Computed values

Formula  Space group  Method  Volume [Å³/atom]
SnScY  No. 129  MACE-MPA-0 (machine-learned potential)  27